Compound & Symmetry & System & Functional & Remark & Result \\
\hline
Zn$_4$AgPd$_5$ & P4/mmm & neutral Zn antisite on the Pd site (13-fold site), 40-atom supercell, referenced to the pure elements & DFT-PBEsol & - & E$_{form}$ 0.40 eV \\
BaRh3Ge2 & P6/mmm & Y substituting for Ba, 1 in 6 & DFT-PBEsol & - & DOS near E$_F$ (about ±0.4 eV) 0.363 states/eV per atom \\
ZrHf$_2$Sc$_8$ & P-1 & - & DFT-PBEsol & - & DOS near E$_F$ (about ±0.4 eV) 1.503 states/eV per atom \\
In$_3$Ni$_2$ & P-3m1 & Sc at the Ni position, with 8.33% scandium & r²SCAN+SOC & - & DOS near E$_F$ (about ±0.4 eV) 0.356 states/eV per atom \\
Al$_9$Sc$_2$Mg & P4/mmm & neutral Mg antisite on the Sc site, 48-atom supercell, referenced to the pure elements & hybrid DFT (HSE06) & doubtful: it includes the strain energy of another functional's geometry & E$_{form}$ 2.12 eV \\
In$_5$CuPd$_6$ & C2/m & - & DFT (r2SCAN) & - & lattice parameter a 7.898 Å; unit cell dimension b 13.70 Å; lattice constant c 4.537 Å \\
SrGe2I6 & - & sheet & GAM & - & valence band maximum below the vacuum level 5.90 eV \\
In$_3$Bi$_2$SbTe$_9$ & Cm & atomically thin sheet, 1 monolayer & HSE06+D3 & - & calculated minimum direct energy gap 1.083 eV \\
Bi$_2$MgBaO$_5$ & Immm & - & DFT (r2SCAN) & - & effective mass of electrons 0.35 m_e \\
V$_2$MgO$_5$ & Cmcm & - & PBEsol+DMFT & - & maximum PM-phase persistent d-shell moment 1.017 μ_B; largest instantaneous d-electron local moment 1.592 μ_B \\
In$_7$N$_3$P$_3$As & Cm & - & DFT-PBEsol & - & bulk modulus 85 GPa \\
Al$_8$Sc$_3$La & Cm & Mg at the Sc position (next to 12 Al, 3 La and 1 Sc), site fraction 1/9 & DFT (r2SCAN) & - & DOS near E$_F$ (about ±0.4 eV) 0.524 states/eV per atom \\